Simulation summary

| compound | space group | theory | remark | energy of mixing from SrPb3 and BaPb3 in the Pm-3m structure [meV/atom] |
|---|---|---|---|---|
| ordered Ba$_{0.5}$Sr$_{0.5}$Pb$_3$ | Fm-3m | PET-OMAD-S (machine-learned potential) | doubtful: the cell and its end members may not have kept one structure | 2.260 |